## tetragonal Ag4CaY3 in P4/mmm, No. 123
r²SCAN results
elastic constant (C11): 101 GPa
elastic constant (C12): 40.3 GPa
elastic constant (C13): 48.9 GPa
elastic constant (C33): 90.9 GPa
elastic constant (C44): 30.2 GPa
elastic constant (C66): 22.8 GPa

## orthorhombic ErPtSi in Pnma, No. 62
r²SCAN results
bulk modulus: 148 GPa

## SmCo2B2 in I4/mmm
r²SCAN results
shear modulus: 105 GPa
Young's modulus: 257 GPa
Poisson ratio: 0.22
density: 7.85 g/cm³
hydrostatic bulk modulus: 150 GPa
universal anisotropy index: 0.36

## orthorhombic ordered SrGa0.75Al0.25 in Pmm2, No. 25
r²SCAN results
interband ε2 (0.5 eV): 23
interband ε2 (0.75 eV): 17
interband ε2 (1 eV): 15
interband ε2 (1.25 eV): 19
interband ε2 (1.5 eV): 16
interband ε2 (2 eV): 11